Computed values

Within r2SCAN, Sr2LuNbO6 [Fm-3m, no. 225] is found to have an E_f of -3.35 eV per atom. SrOs2O6 [R32, no. 155] was studied in r2SCAN, where its E_f equals -1.60 eV per atom.